{"compound": "Cd₂HgMg₂O₆Zn", "space_group": "#8", "method": "r²SCAN", "MgCdZnO₃–MgCdHgO₃ mixing energy (Cm endmembers as reference) [meV atom⁻¹]": 4.965}